DFT results

Crystal  Space group  Case  Functional  Heat of formation [eV atom⁻¹]  measured
(NH4)7Cu(NH3)(IO4)8  P1, no. 1  -  HSE06+D3  -0.36  -
NaTi2W7Si18N36  P-6m2, no. 187  -  DFT-r2SCAN  -1.12  -
Ca4In7RhO16  Pm  -  DFT-r2SCAN  -2.18  -
W3OsC2  P-6m2, no. 187  -  DFT-r2SCAN  -0.07  -
K2Ba5Mg3H18  R-3m, no. 166  -  DFT-r2SCAN  -0.47  -
ordered NbSe0.25S1.75  P-3m1, no. 164  -  r2SCAN+rVV10  -1.20  -
CsBaCaH3S  P4/nmm  -  DFT-r2SCAN  -1.05  -
half-Heusler TiIrAs  F-43m  -  DFT-HSE06  -1.05  -
Co3Ga2  P4/mmm  -  DFT-r2SCAN  -0.13  -
Lu2Zn6Th2O6S7  Amm2, no. 38  -  DFT-r2SCAN  -2.31  -
SrPb4Bi5Cu5O10Se5  P4/n, no. 85  -  r2SCAN+rVV10  -1.03  -
MoO3  P63/m  -  r2SCAN+U  -1.85  MoO3 (Pnma): formation enthalpy = -753.6 kJ/mol
Si27As4  I-43m, no. 217  -  DFT-r2SCAN  -0.01  -
Ba3W2O9  R-3c, no. 167  -  DFT-HSE06  -2.70  -
Ta3Ni4Pt2  I4/mmm, no. 139  -  DFT-r2SCAN  -0.46  -
Sc3HfAs4  Pm-3m, no. 221  -  DFT-r2SCAN  -1.50  -
TaNiGe  Pnma  -  DFT-r2SCAN  -0.45  -
Rb2V40Sb11Se4Br2  Imm2, no. 44  -  r2SCAN+rVV10  -0.43  -
MoInB  Cmcm  -  r2SCAN+rVV10  -0.17  -
A15 Mo3Al  -  -  DFT-PBEsol  -0.24  -
Bi3SbTeSe3S4  Cm, no. 8  -  vdW-DF-cx  -0.28  -
Re4Ru12Si16H  R3  no spin  DFT-r2SCAN  -0.52  -
NaLa(O2)2  Pc, no. 7  -  DFT-r2SCAN  -1.96  -
AlV2O5  Cmcm, no. 63  -  r2SCAN+rVV10  -2.86  -
La2Ni3Ge5  Ibam, no. 72  -  DFT-r2SCAN  -0.69  -
Ca4NbO4  I4/mmm  -  DFT-r2SCAN  -2.79  -
Ni2Ga2Si  P-3m1, no. 164  -  DFT-r2SCAN  -0.40  -
RuSn4Te2  P-3m1, no. 164  -  DFT-PBEsol  -0.09  -
La19Ir4In17  P4/m  -  DFT-r2SCAN  -0.69  -
Sc4Sn2N3  P-3m1, no. 164  -  DFT-r2SCAN  -1.50  -
CsBH4  F-43m, no. 216  -  r2SCAN+rVV10  -0.47  CsBH4 (Fm-3m): formation enthalpy = -264 kJ/mol (298 K)
Hg3W8Se16  P-3m1, no. 164  -  r2SCAN+rVV10  -0.52  -